Crystal; Space group; System; Functional; Remark; Surface energy [J/m2]
BaCaZnBi2; Cmc21; (100) facet, 4.8 Å thick; PBEsol; -; 0.6
Ca3Pt2In3; P-62m; (10-10) facet, 6.4 Å thick; optB88-vdW; doubtful: it includes the strain energy of another functional's geometry; 1.0
Zr3Ti2Zn; P4/mmm; (110) facet, 6.4 Å thick; r²SCAN; -; 1.6
VCu2; P6/mmm; (10-10) surface, 14.3 Å film; PBEsol; -; 2.7
MgCuAs; P63mc; (10-10) facet, 14.2 Å thick; PBEsol; -; 1.2
In3Ga2P2As3; Cm; (010) facet, 8.2 Å thick; PBEsol; -; 0.6
LaCoSb2; P4/nmm; (100) surface, 6.5 Å film; WC; doubtful: it includes the strain energy of another functional's geometry; 1.1
SrAuZnSi2; I-4m2; (100) facet, 6.4 Å thick; rev-vdW-DF2; doubtful: it includes the strain energy of another functional's geometry; 1.1